- α-cristobalite SiO2(101) with 4.9 single silanols per nm², etch step (*O)SiF3 + HF(g) + H2O(g) → *OH + H2O(g) + SiF4(g) (HF breaking the last Si-O back bond, with H2O as the proton's relay; once the site has reacted with 2 HF), 1.63 nm² cell: ωB97M-V//r²SCAN+rVV10 with a CCSD(T) cluster correction (remark: not checked against measurements) coadsorption energy of the two molecules before reaction (negative = bound) -1.13 eV, ΔEr from isolated reactants to desorbed products -0.06 eV, energy change from the separated reactants to the products as adsorbed, desorption not included -0.97 eV, energy to desorb both gaseous products 0.92 eV